Computed values

According to WC, Nb2ZnAl3 [P63/mmc] has a density of states within about 0.4 eV of the Fermi level of 0.396 states/eV per atom.

According to GGA-PBEsol, gallium(II) oxide(010) [Immm] (7.9 Å film) has an electron affinity of 3.38 eV.

According to vdW-DF2, MnFe2Pt8(001) [C2/m] (11.8 Å film) has a density of states within about 0.2 eV of the Fermi level of 0.932 states/eV per atom, a spin polarisation near the Fermi level of -10.73 % and a largest spin moment on one atom of 3.621 μB.

At the GGA-PBEsol level, Ta9Nb2 [C2/m] shows a lowest optical phonon at the zone centre (negative if imaginary) of 64.14 cm⁻¹.

According to HSE, the (110) surface of Fe5Co3PdNi [P4mm] (7.6 Å film) has a magnetic moment of 2.26 μB per atom.

At the MS-B86bl level, neutral interstitial H in TaS2H [R3m] (28-atom cell, from the pure elements) (remark: doubtful: it includes the strain energy of another functional's geometry) shows a formation energy of 2.22 eV.

At the MACE-MPA-0 (machine-learned potential) level, Ca2Zn2S3O [Pmm2] shows a formation energy of -1.42 eV per atom.

According to HSE, a neutral Cs-on-K antisite defect in ordered Cs0.5K0.5InI2 [P2/m] (32-atom cell) has a mean outward shift of the defect site's first shell of neighbours of 0.172 Å and a largest shift of a host atom of 0.192 Å.

At the r²SCAN level, SrNbB4 [Cmmm] shows a density of states within about 0.4 eV of the Fermi level of 0.269 states/eV per atom.

At the DD-PBE0 level, a Ca substitutional on In in hexagonal InGaO3 [P63/mmc] (1 in 6) shows a theoretical gap between filled and empty levels of 0.000 eV, a net spin moment of the cell of 1 μB and a largest spin moment on one atom of 0.080 μB.

At the DFT-LDA level, Fe2NiZnN [P4/mmm] (remark: doubtful: it includes the strain energy of another functional's geometry) shows a formation energy of -0.29 eV per atom.

At the r²SCAN level, Gd2Au2Sn(100) [P4/mbm] (3.9 Å film) (remark: doubtful) shows a density of states within about 0.2 eV of the Fermi level of 0.551 states/eV per atom.

At the MS-B86bl level, a S substitutional on Te in InSiTe3 [P-31m] (1 in 18) shows a theoretical widest gap near the Fermi level of 0.519 eV and a theoretical gap between filled and empty levels of 0.519 eV.

At the r²SCAN level, Sr2CaZn9(100) [C2/m] (4.5 Å film) shows a work function of 2.93 eV.

At the sX-LDA level, BaTa2As2O11 [R-3m] shows a theoretical widest gap near the Fermi level of 4.012 eV and a theoretical gap between filled and empty levels of 4.012 eV.

At the r²SCAN level, an Au substitutional on Mo in molybdenum hemicarbide [P-31m] (5.56% Au) shows a lattice constant a of 5.217 Å, a lattice constant c of 4.791 Å, a mean distance from the doped site to its 3 nearest neighbours of 2.265 Å and a change in volume per atom of 1.072 %.